According to transition-state theory on rev-vdW-DF2//r2SCAN+rVV10, the reaction O-H* + Ru(acac)2(CO)2 → O-Ru(acac)(CO)2* + Hacac (Ru(acac)2(CO)2 = bis(acetylacetonato)dicarbonylruthenium) at a full inhibitor layer of acetic acid (bound by AcOH + OH* → C2H3O2* + H2O; 0.7 per nm²) on methylated amorphous SiO2 (a model of SiOCH), with 2.8 Si-CH3 and 1.4 OH per nm² (1.45 nm² cell, gas at 10 Pa) (remark: not checked against measurements; one patch of a glass that a learned potential made; the slab may have a lower form; with estimated vibrations) has an Arrhenius activation energy for desorption of the gaseous product at 250 °C of 0.71 eV and a common logarithm of k_des in s⁻¹ for the volatile product at 250 °C of 12.0.
According to optB88-vdW//r2SCAN+rVV10, the reaction Ru(cymene)(chd) → Ru(cymene)* + chd (Ru(cymene)(chd) = (1,3-cyclohexadiene)(p-cymene)ruthenium) on wurtzite-structure (B4) CoO(0001) with 5.7 bridging OH per nm², standing in for the native oxide of cobalt (1.40 nm² of surface per supercell) (remark: r2SCAN+rVV10 missed its lab check on barriers; a higher saddle may lie on the way; a lower path may exist; the saddle covers only part of the step; this method nearly closes the oxide's gap) has an activation barrier relative to the adsorbed state of 1.69 eV and a transition-state energy referenced to the reactants at infinite separation of 0.38 eV.
According to transition-state theory on r2SCAN+rVV10, HfCl4 adsorbed on a full inhibitor layer of octylphosphonic acid (bound by OctPO3H2 → PC8H18O3* + ½ H2; 5.4 per nm²), less one molecule per cell, on clean Cu(111) (supercell area 1.48 nm², p_gas = 10 Pa) (remark: not checked against measurements; the reference layer relaxed to a lower form; with estimated vibrations) has a log10 θeq of the intact molecule at 250 °C, neglecting reactions of -10.1.
According to HSE06-D3(BJ)//r2SCAN+rVV10, the reaction Ru(CO)3(tmm·H)* + H2 → RuH(CO)3* + tmm·H2 on amorphous WO3 with 4.1 OH per nm² (a model of tungsten's native oxide), carrying the product of O-H* + Ru(tmm)(CO)3 → O-Ru(CO)3(tmm·H)* (1.46 nm² of surface per supercell) (remark: not checked against measurements; one patch of a glass that a learned potential made) has a reaction energy before product desorption, relative to the separated reactants of -0.69 eV, an overall energy change of reaction from isolated reactants to isolated products of -0.28 eV and an energy of desorption of the volatile product of 0.41 eV.
According to transition-state theory on r2SCAN+rVV10, trimethylgallium adsorbed on a full inhibitor layer of aniline (bound by aniline → C6H6N* + ½ H2; 4.5 per nm²), less one molecule per cell, on TiN(100) (clean surface) (1.78 nm² of surface per supercell) (remark: not checked against measurements; with estimated vibrations) has a kB T² d ln k_des/dT for molecular desorption at 250 °C of 0.70 eV, a log10 of the pre-exponential factor for molecular desorption in s⁻¹ at 250 °C of 16.1, a common logarithm of k_des in s⁻¹ for the molecularly adsorbed species leaving intact at 150 °C of 7.7, a common logarithm of k_des in s⁻¹ for the molecularly adsorbed species leaving intact at 250 °C of 9.3 and a common logarithm of k_des in s⁻¹ for the molecularly adsorbed species leaving intact at 350 °C of 10.4.
According to ωB97M-V//r2SCAN+rVV10, the reaction O-H* + HfCl4 → O-HfCl3* + HCl at a full inhibitor layer of butanethiol (bound by BuSH + OH* → C4H9S* + H2O; 5.8 per nm²) on La₂O₃(0001) (hexagonal, hydroxylated, 10.0 OH/nm²) (1.20 nm² of surface per supercell) (remark: not checked against measurements; a higher saddle may lie on the way; from a constrained structure, not a true saddle; other bonds change too; the slab has a lower form; the surface has many forms, and lower ones may exist) has a transition-state energy referenced to the reactants at infinite separation of 1.52 eV, an activation barrier relative to the adsorbed state of 1.91 eV and an ETS(inhibited) − ETS(uninhibited), each at its best site of 4.15 eV.
At the transition-state theory on optB88-vdW//r2SCAN+rVV10 level, the reaction [C5H7O2]* + Mo(C6H6)2 → [C5H7O2]Mo(C6H6)* + C6H6 at a full inhibitor layer of acetylacetone (enol) (bound by Hacac → C5H7O2* + ½ H2; 2.7 per nm²) on clean W(110) (supercell area 1.48 nm², p_gas = 10 Pa) (remark: not checked against measurements; from a constrained structure, not a true saddle; with estimated vibrations) shows a log10 of the forward rate constant from the adsorbed state (s⁻¹) at 250 °C of -5.7.
At the transition-state theory on optB88-vdW//r2SCAN+rVV10 level, the reaction O-[C4H12NSi]* + HfCl4 → O-HfCl3* + [C4H12NSi]Cl at a full inhibitor layer of bis(dimethylamino)dimethylsilane (bound by SiMe2(NMe2)2 + H* → SiC4H12N* + C2H7N; 2.0 per nm²) on Mo native oxide, modeled as a-MoO₃ with 4.1 OH/nm² (supercell area 1.46 nm², p_gas = 10 Pa) (remark: not checked against measurements; an unconfirmed saddle; one patch of a glass that a learned potential made; with estimated vibrations) shows a log10 of the net rate per site in s⁻¹ at 150 °C, for this reaction in the absence of competing ones of -0.8, a log10 of the net rate per site in s⁻¹ at 250 °C, for this reaction in the absence of competing ones of 0.1 and a log10 of the net rate per site in s⁻¹ at 350 °C, for this reaction in the absence of competing ones of 0.0.
According to r2SCAN+rVV10, the reaction Hf(NEtMe)4 → HfC9H24N3* + C3H8N* (Hf(NEtMe)4 = tetrakis(ethylmethylamido)hafnium) on bare (010) surface plane of NiSi (Pnma indexing, shortest cell edge along b) (2.26 nm² of surface per supercell) (remark: the slab has a lower form) has a N-Si distance at the transition state (a bond that the reaction forms, shortest of 3) of 1.83 Å, a N-Si distance at the transition state (a bond that the reaction forms, longest of 3) of 2.84 Å, a Hf–N separation at the saddle point for the bond that breaks of 2.66 Å, a TS imaginary frequency (lower bound) of 47 1/cm and a ZPE contribution to the energy of the transition state measured from the separated reactants of 0.20 eV.
According to transition-state theory on rev-vdW-DF2//r2SCAN+rVV10, tricarbonyl(trimethylenemethane)ruthenium adsorbed on a full inhibitor layer of aniline (bound by aniline → C6H6N* + H*; 1.7 per nm²) on clean a-HfO₂ surface (supercell area 1.19 nm², p_gas = 10 Pa) (remark: not checked against measurements; one patch of a glass that a learned potential made; with estimated vibrations) has a log10 θeq of the intact molecule at 250 °C, neglecting reactions of -8.3.
At the transition-state theory on optB88-vdW//r2SCAN+rVV10 (no better than guessing on published processes) level, the initial uptake of TiI4 with no inhibitor on bare Cu(111) versus methylated amorphous SiO₂ (SiOCH model) with 2.8 Si-CH₃ per nm² and 1.4 OH per nm² (P_prec = 10 Pa) (remark: r2SCAN+rVV10 missed its lab check on sticking probabilities; first steps on ideal surfaces, not a film's selectivity; one patch of a glass that a learned potential made; the slab may have a lower form; this approach missed its lab check on selectivity; uptake on Cu(111) may be too high) shows a base-10 logarithm of the uptake rate on Cu(111) relative to SiOCH at 250 °C of 1.9 and a base-10 logarithm of the uptake rate on Cu(111) relative to SiOCH at 400 °C of 2.0.
At the transition-state theory on rev-vdW-DF2//r2SCAN+rVV10 level, the reaction [C4H9S]* + HfCl4 → Cl* + [C4H9S]HfCl3 at a full inhibitor layer of butanethiol (bound by BuSH → C4H9S* + ½ H2; 6.5 per nm²) on NiAl(110) (clean surface) (supercell area 0.92 nm², p_gas = 10 Pa) (remark: not checked against measurements; a higher saddle may lie on the way; an inhibitor lifts off the surface, over an unknown barrier; an unconfirmed saddle; the separated products may be too high; with estimated vibrations) shows a log10 of the net rate per site in s⁻¹ at 150 °C, for this reaction in the absence of competing ones of -14.2, a log10 of the net rate per site in s⁻¹ at 250 °C, for this reaction in the absence of competing ones of -11.5 and a log10 of the net rate per site in s⁻¹ at 350 °C, for this reaction in the absence of competing ones of -9.7.
According to transition-state theory on HSE06-D3(BJ)//r2SCAN+rVV10, the reaction N-H* + Hf(NMe2)4 → N-Hf(NMe2)3* + HNMe2 (Hf(NMe2)4 = tetrakis(dimethylamido)hafnium) at a full inhibitor layer of pinacolborane (bound by HBpin + H* → BC6H12O2* + H2; 1.7 per nm²), less one molecule per cell, on a-Si₃N₄ with 4.3 NH₂/nm² and 4.3 NH/nm² (supercell area 1.16 nm², p_gas = 10 Pa) (remark: not checked against measurements; crowded by its periodic images; its edge-sharing tetrahedra may be unusually reactive; one patch of a glass that a learned potential made; the slab has a lower form; with estimated vibrations) has a log10 of the net rate per site in s⁻¹ at 150 °C, for this reaction in the absence of competing ones of 4.0, a log10 of the net rate per site in s⁻¹ at 250 °C, for this reaction in the absence of competing ones of 2.2 and a log10 of the net rate per site in s⁻¹ at 350 °C, for this reaction in the absence of competing ones of 0.6.
At the r2SCAN+rVV10 level, MoCl5 adsorbed on a full inhibitor layer of (dimethylamino)trimethylsilane (bound by SiMe3(NMe2) → SiC5H14N* + H*; 2.7 per nm²) on bare CoSi2(111), ending in a Si-Co-Si trilayer (1.10 nm² cell) (remark: not checked against measurements; the adsorbed precursor is ionized, so this holds only at about one per cell) shows a molecular adsorption energy (negative if bound) of -1.14 eV.
According to transition-state theory on r2SCAN+rVV10, the reaction RuCpEt(CO)2 → Ru(C5H5)Et(CO)* + CO* (RuCpEt(CO)2 = dicarbonyl(cyclopentadienyl)(ethyl)ruthenium) on clean Co(0001) (supercell area 0.84 nm², p_gas = 10 Pa) (remark: this method missed its lab check on sticking probabilities) has a log10 of the net rate per site in s⁻¹ at 150 °C, for this reaction in the absence of competing ones of 4.2, a log10 of the net rate per site in s⁻¹ at 250 °C, for this reaction in the absence of competing ones of 4.2, a log10 of the net rate per site in s⁻¹ at 350 °C, for this reaction in the absence of competing ones of 4.1 and a log10 of the net rate per site in s⁻¹ at 450 °C, for this reaction in the absence of competing ones of 4.0.
According to transition-state theory on optB88-vdW//r2SCAN+rVV10, the reaction Hf(MeCp)2Me(OMe) → Hf(MeCp)2(OMe)* + Me* (opening one of the surface's Si-Si bonds; Hf(MeCp)2Me(OMe) = methoxo(methyl)bis(methylcyclopentadienyl)hafnium) on Si(100)-(2×1):H with one H per dimer atom (supercell area 1.18 nm², p_gas = 10 Pa) (remark: r2SCAN+rVV10 missed its lab check on sticking probabilities; from a constrained structure, not a true saddle; with estimated vibrations) has a log10 of the forward rate constant from the adsorbed state (s⁻¹) at 250 °C of -2.2.
According to rev-vdW-DF2//r2SCAN+rVV10, the reaction MoO2Cl2 → MoO2Cl* + Cl* at a full inhibitor layer of butylphosphonic acid (bound by BuPO3H2 → PC4H10O3* + ½ H2; 4.8 per nm²) on clean Pt(111) (1.67 nm² of surface per supercell) (remark: not checked against measurements) has a reaction energy before product desorption, relative to the separated reactants of 0.27 eV.
At the r2SCAN+rVV10 level, bis(ethylcyclopentadienyl)ruthenium adsorbed on a full inhibitor layer of (dimethylamino)trimethylsilane (bound by SiMe3(NMe2) → SiC3H9* + C2H6N*; 1.1 per nm²) on (2×1)-O/Mo(110) with 1/2 ML of O at 3-fold sites (1.82 nm² of surface per supercell) (remark: not checked against measurements) shows a molecular adsorption energy (negative if bound) of -0.92 eV.
According to optB88-vdW//r2SCAN+rVV10, MoCl5 adsorbed on a full inhibitor layer of butanethiol (bound by BuSH → C4H9S* + ½ H2; 7.0 per nm²) on bare Rh(111) (0.99 nm² cell) (remark: not checked against measurements; its electronic state is in doubt; r2SCAN+rVV10's magnetism here may be an artefact; the adsorbed precursor is ionized, so this holds only at about one per cell) has a molecular adsorption energy (negative if bound) of -1.10 eV.
According to r2SCAN+rVV10, the reaction [C5H7O2]* + HfCp2Me2 → Me* + [C5H7O2]Hf(C5H5)2Me* (HfCp2Me2 = bis(cyclopentadienyl)dimethylhafnium) at a full inhibitor layer of acetylacetone (enol) (bound by Hacac → C5H7O2* + ½ H2; 2.5 per nm²) on clean Ru(0001) (1.57 nm² of surface per supercell) (remark: not checked against measurements; other bonds change too) has a transition-state energy referenced to the reactants at infinite separation of 0.05 eV, an activation barrier relative to the adsorbed state of 0.99 eV and a reaction energy before product desorption, relative to the separated reactants of -1.53 eV.
According to transition-state theory on rev-vdW-DF2//r2SCAN+rVV10, the reaction N-H* + Hf(MeCp)2Me(OMe) → N-Hf(MeCp)2Me* + MeOH (Hf(MeCp)2Me(OMe) = methoxo(methyl)bis(methylcyclopentadienyl)hafnium) on a-Si₂N₂O (NH₂: 1.7 nm⁻², OH: 3.4 nm⁻², NH: 3.4 nm⁻²) (supercell area 1.18 nm², p_gas = 10 Pa) (remark: this method missed its lab check on sticking probabilities; its edge-sharing tetrahedra may be unusually reactive; one patch of a glass that a learned potential made; the slab has a lower form; with estimated vibrations) has a log10 of the net rate per site in s⁻¹ at 150 °C, for this reaction in the absence of competing ones of -7.2, a log10 of the net rate per site in s⁻¹ at 250 °C, for this reaction in the absence of competing ones of -6.6, a log10 of the net rate per site in s⁻¹ at 350 °C, for this reaction in the absence of competing ones of -6.2 and a log10 of the net rate per site in s⁻¹ at 450 °C, for this reaction in the absence of competing ones of -5.8.
At the transition-state theory on optB88-vdW//r2SCAN+rVV10 level, the reaction Ru(EtCp)2 → Ru(EtCp)* + EtCp* (Ru(EtCp)2 = bis(ethylcyclopentadienyl)ruthenium) on amorphous Al₂O₃ bearing 7.2 fluorine atoms per square nanometer (supercell area 1.11 nm², p_gas = 10 Pa) (remark: r2SCAN+rVV10 missed its lab check on sticking probabilities; an unconfirmed saddle; crowded by its periodic images; one patch of a glass that a learned potential made; the product can fall back, so it assumes a further step that takes 1 s; the saddle may be that of another motion; the slab has a lower form; with estimated vibrations) shows a log10 of the net rate per site in s⁻¹ at 150 °C, for this reaction in the absence of competing ones of -35.6, a log10 of the net rate per site in s⁻¹ at 250 °C, for this reaction in the absence of competing ones of -29.9, a log10 of the net rate per site in s⁻¹ at 350 °C, for this reaction in the absence of competing ones of -27.3 and a log10 of the net rate per site in s⁻¹ at 450 °C, for this reaction in the absence of competing ones of -25.4.
According to transition-state theory on r2SCAN+rVV10, MoCl5 adsorbed on a full inhibitor layer of pyridine (bound by pyridine → C5H4N* + ½ H2; 5.2 per nm²), less one molecule per cell, on pristine cubic TaN(100), distorted (supercell area 1.54 nm², p_gas = 10 Pa) (remark: not checked against measurements; each molecule is taken to wait as the bound ion; the adsorbed precursor is ionized, so this holds only at about one per cell; the ideal slab's distortion is peculiar to this cell; with estimated vibrations) has a log10 θeq of the intact molecule at 400 °C, neglecting reactions of 0.0.
At the r2SCAN+rVV10 level, the reaction Ru(tmm)(CO)3 → RuC7H6O3* (in which the surface's O-H bond parts; Ru(tmm)(CO)3 = tricarbonyl(trimethylenemethane)ruthenium) at a full inhibitor layer of (dimethylamino)trimethylsilane (bound by SiMe3(NMe2) + H* → SiC3H9* + C2H7N; 2.8 per nm²) on (0001) facet of wurtzite-type ZnO bearing 5.6 bridging hydroxyl (OH) groups per square nanometer (1.44 nm² of surface per supercell) (remark: the polar slab has an unscreened field) shows a length of the reacting C–O bond in the transition-state structure of 1.91 Å and a length of the reacting O–H bond in the transition-state structure of 0.97 Å.
At the HSE06-D3(BJ)//r2SCAN+rVV10 level, bis(cyclopentadienyl)dihydridomolybdenum adsorbed on a-Ta₂O₅ slab with 4.7 surface OH per nm² (1.27 nm² of surface per supercell) (remark: not checked against measurements; one patch of a glass that a learned potential made; the slab has a lower form) shows a molecular adsorption energy (negative if bound) of -1.60 eV.
According to transition-state theory on rev-vdW-DF2//r2SCAN+rVV10, the reaction O-H* + MoCl5 → O-MoCl4* + HCl at a full inhibitor layer of (dimethylamino)trimethylsilane (bound by SiMe3(NMe2) + H* → SiC3H9* + C2H7N; 2.3 per nm²), less one molecule per cell, on hydroxylated rutile SnO₂ (110) slab with 4.7 terminal OH/nm² and 4.7 bridging OH/nm² (supercell area 1.29 nm², p_gas = 10 Pa) (remark: not checked against measurements; sensitive to the slab's thickness; with estimated vibrations) has a log10 of the net rate per site in s⁻¹ at 250 °C, for this reaction in the absence of competing ones of 2.6, a log10 of the net rate per site in s⁻¹ at 400 °C, for this reaction in the absence of competing ones of 1.9 and a log10 of the net rate per site in s⁻¹ at 550 °C, for this reaction in the absence of competing ones of 1.5.